{"compound": "amorphous InGaZnO4 (a-InGaZnO4)", "system": "O atom (bonded to 2 In and 1 Ga; 3.51 Å from the defect) at an O vacancy (charge 0; the missing O was bonded to 2 In and 1 Zn; nearest metals In at 1.7 Å, In at 2.0 Å, Zn at 2.6 Å, Ga at 3.4 Å and Ga at 3.7 Å)", "method": "r2SCAN", "remark": "such values missed their lab check; a learned potential made the glass", "¹⁷O C_Q [MHz]": 3.55, "asymmetry ηQ of the quadrupole coupling tensor": 0.31}